{"formula": "amorphous mixed oxide of indium, gallium and zinc in the atomic proportions 1:4:1", "case": "O atom (neighbours Ga at 1.85 Å (which has 4 O), Ga at 1.92 Å (4 O), Ga at 2.06 Å (4 O); 2.32 Å from the defect) at an O vacancy holding one H (charge +1; as H on metal; the missing O was bonded to 3 Ga and 1 Zn; nearest metals Ga at 1.8 Å, Ga at 2.0 Å, Ga at 2.4 Å, Zn at 2.6 Å and Ga at 3.6 Å)", "xc": "r2SCAN ΔSCF", "remark": "not checked against measurements; a learned potential made the glass; without the cell's charged background, about 0.2 eV higher per unit of positive charge", "O 1s core-level binding energy shift relative to the O average in the defect-free film [eV]": 0.67}
{"formula": "amorphous gallium-zinc oxide (1:2 Ga:Zn)", "case": "O atom (neighbours Ga at 1.89 Å (which has 3 O), Zn at 1.91 Å (4 O), Zn at 2.01 Å (4 O); 3.41 Å from the defect) at an O vacancy holding one H (charge -1; as H on metal; the missing O was bonded to 1 Ga and 3 Zn; nearest metals Ga at 1.7 Å, Zn at 1.9 Å, Zn at 2.1 Å, Zn at 2.3 Å and Ga at 3.5 Å)", "xc": "r2SCAN ΔSCF", "remark": "not checked against measurements; a learned potential made the glass; metals trap two of the electrons, and in HSE06 such forms are almost never as stable as charge +1; without the cell's charged background, about 0.2 eV higher per unit of positive charge", "O 1s core-level binding energy shift relative to the O average in the defect-free film [eV]": -0.76}